Simulation summary

Task: estimate the PBEsol+DMFT result for cubic NbSrO3.
Answer: largest screened d-shell local moment in the paramagnetic phase 0.157 μ_B, maximum equal-time d-shell moment 1.493 μ_B and m*/m_band 1.218

Task: estimate the PBEsol+DMFT result for MoWNbTa [F-43m].
Answer: largest screened d-shell local moment in the paramagnetic phase 0.051 μ_B, maximum equal-time d-shell moment 1.739 μ_B and m*/m_band 1.046

Q: What does PBEsol+DMFT give for TiCoCu [I4mm]?
A: The largest screened d-shell local moment in the paramagnetic phase is 0.363 μ_B, the maximum equal-time d-shell moment is 1.619 μ_B and the m*/m_band is 1.465.

Task: estimate the PBEsol+DMFT result for TiKSe2 [C2/c] (on the lattice of RbTiSe2).
Answer: largest screened d-shell local moment in the paramagnetic phase 0.723 μ_B and maximum equal-time d-shell moment 1.580 μ_B